First-principles data

Formula & Case & Method & Remark & Result \\
\hline
AlN (aluminum nitride) & N-on-Al antisite defect (N$_{\mathrm{Al}}$), charge -2, spin 1, about Cs symmetry, nucleus: Al with 4 N at 1.86 to 1.93 Å, 2.41 Å from the atom with the most spin, mean of 2 alike & r2SCAN on HSE06 geometries & - & aluminum-27 nuclear quadrupole coupling eQV_zz/h 8.27 MHz; net unpaired spin inside the atomic Voronoi polyhedron 0.030 electrons \\
alpha-alumina & Fe interstitial (Fe$_{\mathrm{i}}$), charge -1, spin 1/2, about C1 symmetry, nucleus: Al with 4 O at 1.79 to 2.04 Å and 1 Fe at 2.16 Å, 2.16 Å from the atom with the most spin & HSE06 & this charge is never the stable one & aluminum-27 nuclear quadrupole coupling eQV_zz/h -15.0 MHz; asymmetry parameter of the electric-field-gradient (EFG) tensor 0.45; net unpaired spin inside the atomic Voronoi polyhedron -0.088 electrons; local s-channel spin population (PAW-sphere projection) -0.033 electrons; p-orbital spin population in the atom's PAW sphere -0.026 electrons; atomic d spin population ρ$_d$ (PAW sphere) -0.005 electrons \\